Calculated properties

Task: estimate the r²SCAN result for Cs$_3$LaF$_6$ (cesium lanthanum fluoride) [P2$_1$/c, monoclinic].
Answer: volume 25.4 Å³ per atom

Q: What does r2SCAN+rVV10 with independent particles and HSE06's gap give for Sb16Se21S3 [P-1] (gap: HSE06, wavelength: 589, thickness: 500)?
A: The spread of the onset of absorption between polarisations is 0.18 eV, the absorption coefficient at 589 nm is 20.26 per μm, the limiting solar efficiency of a film 500 nm thick is 27.8 % and the electronic permittivity by independent particles is 14.34.